formula & case & theory & remark & Al 2p3/2 core-level shift from the substrate line (final-state part only) [eV] \\
\hline
(0001) surface of AlN with three fluorine atoms for every four outermost aluminum atoms & surface Al atom (bonded to 3 N, and to Cl of the adsorbate; 1.7 Å below the adsorbate-free surface's top heavy atom; one of 2 alike) beside intact adsorbed ZrCl4, areal coverage of 1.00 per square nanometer & r²SCAN ΔSCF on r²SCAN+rVV10 geometries & its lab check passed, but had no case like this; the slab has an unscreened polarization field; a bond of the surface opens & 0.07 \\